DFT results

CoPd$_5$CuGaS$_2$ (I$\bar{4}$m2, tetragonal) | r²SCAN | compression modulus: 136 GPa
LaMnPO (P4/nmm, tetragonal) | HSE06 | formation energy from the elements: -2.15 eV per atom
Mn$_4$AlSnGe (P4/nmm, tetragonal) | r²SCAN | density ρ: 6.56 g/cm3 | cohesive energy of the solid: 3.48 eV per atom | DOS(E$_F$): 0.408 per eV per atom
ZrSe$_2$S(102) slab (P2$_1$/m, monoclinic) | r2SCAN+rVV10 | surface formation energy: 0.34 J m-2